When electron-impact ion-pair formation from gas-phase SiF<sub>2</sub>(OH)<sub>2</sub> giving SiF(OH)<sub>2</sub>⁺ and F⁻ is calculated with r²SCAN-D4//ωB97X-D3(BJ) (remark: not checked against measurements), the thermochemical threshold at 0 K is 11.14 eV.
When the electron-induced breakup of a free CH<sub>3</sub>OO molecule into structurally rearranged OCH<sub>3</sub>⁺, a neutral oxygen atom and 2 outgoing electrons (parent molecule: methylperoxyl radical) is calculated with r²SCAN-D4//ωB97X-D3(BJ) (remark: not checked against measurements), the thermochemical threshold at 0 K is 10.11 eV.
When electron-impact cracking of C<sub>2</sub>H<sub>5</sub>Cl gas to CH<sub>3</sub>CHCl⁺ + H + 2e⁻ (parent molecule: chloroethane) is calculated with CCSD(T)//ωB97X-D3(BJ), the thermochemical threshold at 0 K is 11.98 eV.
When the gas-phase dissociative ionization e⁻ + MoF5(NHMe) → MoF5⁺ + NHMe + 2 e⁻ is calculated with B2GP-PLYP-D3(BJ)//ωB97X-D3(BJ) (remark: not checked against measurements), the thermochemical threshold at 0 K is 12.39 eV.
When the gas-phase dissociative ionization e⁻ + Zr(OEt)3 → Zr(OEt)2⁺ + OEt + 2 e⁻ is calculated with PBE0-D3(BJ)//ωB97X-D3(BJ) (remark: not checked against measurements; a structure keeps a stray imaginary mode), the thermochemical threshold at 0 K is 10.58 eV.
When the CBr<sub>2</sub>I + I⁺ + 2e⁻ channel in the electron ionization of gas-phase CBr<sub>2</sub>I<sub>2</sub> is calculated with r²SCAN-D4//ωB97X-D3(BJ), the thermochemical threshold at 0 K is 11.79 eV.
When the dissociation of an isolated SeO<sub>2</sub>F molecule into SeO<sub>2</sub> and F⁻ upon capture of a free electron is calculated with B2GP-PLYP-D3(BJ)//ωB97X-D3(BJ) (remark: not checked against measurements), the thermochemical threshold at 0 K is -1.76 eV.
We ran r²SCAN-D4//ωB97X-D3(BJ) on the gas-phase dissociative ionization e⁻ + TeHCl → TeH + Cl⁺ + 2 e⁻ (remark: not checked against measurements) and found that its thermochemical threshold at 0 K is 15.52 eV.
When the gas-phase ion-pair formation e⁻ + ReO3Br → ReO3⁺ + Br⁻ + e⁻ is calculated with B2GP-PLYP-D3(BJ)//ωB97X-D3(BJ) (remark: not checked against measurements), the thermochemical threshold at 0 K is 10.81 eV.
When the gas-phase dissociative electron attachment e⁻ + Hf(NH2)2(NMe2) → Hf(NH2)2⁻ + NMe2 is calculated with r²SCAN-D4//ωB97X-D3(BJ) (remark: not checked against measurements), the thermochemical threshold at 0 K is 3.68 eV.
We ran r²SCAN-D4//ωB97X-D3(BJ) on the gas-phase dissociative electron attachment e⁻ + POBr → PO + Br⁻ (remark: not checked against measurements) and found that its thermochemical threshold at 0 K is -0.10 eV.
When the gas-phase dissociative electron attachment e⁻ + AlMe2(OEt) → AlMe2⁻ + OEt is calculated with PBE0-D3(BJ)//ωB97X-D3(BJ) (remark: not checked against measurements; a structure keeps a stray imaginary mode), the thermochemical threshold at 0 K is 3.91 eV.
When the gas-phase dissociative ionization e⁻ + SnCl3(NMe2) → SnCl3 + NMe2⁺ + 2 e⁻ is calculated with ωB97M-V//ωB97X-D3(BJ) (remark: not checked against measurements; a ground state's spin is unsure; the ion is taken intact, though it has a lower isomer), the thermochemical threshold at 0 K is 11.30 eV.
When electron-impact cracking of SnHBr<sub>2</sub> gas to SnBr<sub>2</sub>⁺ + H + 2e⁻ is calculated with r²SCAN-D4//ωB97X-D3(BJ) (remark: not checked against measurements), the thermochemical threshold at 0 K is 10.54 eV.
We ran B2GP-PLYP-D3(BJ)//ωB97X-D3(BJ) on the gas-phase dissociative ionization e⁻ + GaMe2(OEt) → GaMe2 + OEt⁺ (rearranged) + 2 e⁻ (remark: not checked against measurements) and found that its thermochemical threshold at 0 K is 10.41 eV.
When the gas-phase dissociative electron attachment e⁻ + nBuOH → nPr + CH2OH⁻ (parent molecule: 1-butanol) is calculated with ωB97M-V//ωB97X-D3(BJ) (remark: not checked against measurements), the thermochemical threshold at 0 K is 3.83 eV.